Calculated properties

HfSnS₂Se₂ [Pm], two-dimensional (2D) nanosheet, layer count 1 by LDA (remark: doubtful) → work function 6.13 eV
ThGaSi [I-4m2], (100) surface, 4.2 Å film by r2SCAN+D3(BJ)-ATM → work function 3.64 eV
MoAsBr, Se_Br in a sheet, 1 out of 12 by PBEsol (remark: doubtful) → work function 5.83 eV
ZrCoNiSi₂ [I4̄m2], (100) facet, d_slab = 7.4 Å by PBEsol → work function 4.44 eV
AlB2-type MgB2 [P6/mmm], (11-20) surface, 6.2 Å film by r2SCAN → work function 4.34 eV
TiSnS₄ [C2/m], two-dimensional (2D) nanosheet, 2-layer stack by LDA → work function 6.51 eV
SrLa [P-6m2], (11-20) surface, 9.6 Å film by optB88-vdW → work function 1.48 eV
hexagonal tungstia [P6/mmm], (112̄0) facet, d_slab = 5.0 Å by PBE → work function 5.85 eV; vs measured: WO3 (P21/c): work function 6.8 eV (photoemission spectroscopy)
zirconium sulfocarbide MAX phase, (112̄0) facet, d_slab = 6.8 Å by r2SCAN → work function 3.20 eV
β-FeB [Pnma], (001) surface, 4.0 Å film by PBE → work function 4.77 eV; vs measured: FeB (Pnma): work function 3.6 eV
PbSi3C3Sn, neutral Sn-on-Pb antisite in a sheet, 32-atom cell by PBE+D3 (remark: doubtful) → work function 4.07 eV
W₅Mo [Cmmm], (010) facet, d_slab = 9.0 Å by PBE → work function 4.79 eV
La₃In, film, in (111) orientation,, approximately 9 Å thick, with Sn on the outermost In sites by LDA → work function 3.29 eV
TaC, (11-20) film, about 8 Å thick, with W for the outermost Ta by PBE → work function 4.58 eV
Ta₂NbC₃ [P3̄m1], (101̄0) facet, d_slab = 10.9 Å by rev-vdW-DF2 → work function 4.57 eV
cobalt monoaluminide (CoAl), film, in (001) orientation,, ≈12-Å-thick layer with the outermost Al substituted by Ag, indices in the ordered crystal's lattice basis by RPBE → work function 4.06 eV